- corundum-type Al2O3 (0001) with a Zn (0001) overlayer: r²SCAN+rVV10 (remark: this method failed a lab check: a work of adhesion's change between two substrates) work of separation 0.74 J/m^2, adhesion work (no more than twice the surface energy of the metal) 0.74 J/m^2, equilibrium wetting angle θeq 73 degrees
- monoclinic Pt5Se4 (001)/monoclinic Gd3BiO3 (100): r²SCAN+rVV10 (remark: this method failed a lab check: work of separation) work of separation 1.55 J/m^2
- Sc-ended ScB2 (0001) with a Ru (0001) overlayer: r²SCAN+rVV10 work of separation 4.68 J/m^2, adhesion work (no more than twice the surface energy of the metal) 4.68 J/m^2, equilibrium wetting angle θeq 64 degrees, separation between the metal and substrate slabs 2.30 angstrom
- full-Heusler Co2FeSi (111)/hexagonal Ta2GaC (0001): r²SCAN+rVV10 work of separation 5.19 J/m^2, shortest interatomic distance across the interface 2.33 angstrom, V_CPD -0.69 eV